r2SCAN run on Hf4NiCu [P4/mmm] finished: Bader partial charge averaged over Hf sites = 0.74 e, Bader partial charge averaged over Ni sites = -1.39 e, Bader partial charge averaged over Cu sites = -1.19 e
r2SCAN shifted to the HSE06 gap run on AgSc5S8 [F-43m] finished: coefficient of direct absorption for 589 nm light = 0.00 per μm, photovoltaic efficiency limit of a 0.5 μm film from direct optical transitions = 8.4 %
r2SCAN+rVV10 run on Ba2BiScS5 [Cmc21] finished: sulfur 3p occupation number per atom = 5.0, DOS-weighted average of E − E_VBM over occupied S 3p states = -2.52 eV
HSE06 run on CsRbAgSb [Ama2, no. 40] finished: calculated minimum direct energy gap = 1.82 eV, calculated E_gap with SO coupling = 1.79 eV, calculated direct band gap with SOC = 1.80 eV
r2SCAN+U run on MgZnNiMnTi4O12 [P1, no. 1] finished: calculated band gap E_g = 2.46 eV
HSE06 run on RbInH2 [Cmcm, no. 63] finished: calculated band gap E_g = 1.49 eV
r2SCAN run on Ca8Zn2Ga [C2/m, no. 12] finished: mean atomic volume = 31.7 A^3/atom
r2SCAN run on SmMgTl [P-62m] finished: lightness in the CIE L*a*b* color space = 82, colour parameter a* = -4, b* coordinate in CIELAB colour space = 5, C* value in CIELAB color space = 6
HSE06 run on Li12UN6 [R-3, no. 148] finished: calculated band gap E_g = 2.61 eV
r2SCAN+U run on CeBiO2Cl2 [P4mm] finished: m(Ce) = 0.94 Bohr magnetons
r2SCAN run on BiPt2O4 [I41/a] finished: width of the photon-energy range with hyperbolic dispersion = 0.90 eV, mean imaginary part of the interband dielectric function from 800 to 2500 nm = 9.9
r2SCAN run on Sc2Pt2Ge3 [Cmcm, no. 63] finished: E_form = -0.83 eV per atom